{"formula": "Al2Ga2Au3CuTe8", "sg": "P2", "xc": "r²SCAN's bands fitted to HSE06's (with spin-orbit coupling)", "band gap of the bands used, in HSE06 with spin-orbit coupling [eV]": 1.63}